Computed values

| Crystal | System | Functional | Remark | Oxygen-17 quadrupolar coupling C_Q [MHz] | EFG asymmetry parameter η |
|---|---|---|---|---|---|
| non-crystalline InGaZnO4 | O atom (bonded to 2 Ga and 1 Zn; 3.32 Å from the defect) at an O vacancy holding one H (charge -1; as H on metal; the missing O was bonded to 2 In and 1 Ga; nearest metals In at 1.9 Å, In at 2.5 Å, Ga at 3.1 Å, Ga at 3.7 Å and Ga at 3.8 Å) | DFT-r2SCAN | such values missed their lab check; a learned potential made the glass; it may ionize in a larger cell; metals trap two of the electrons, and in HSE06 such forms are almost never as stable as charge +1; the sign means little, as η is near 1 | 5.01 | 0.97 |